{"compound": "InGaTe2", "system": "nanosheet", "method": "DFT-PBEsol", "remark": "without LO-TO splitting", "highest Γ-point phonon frequency [cm⁻¹]": 249}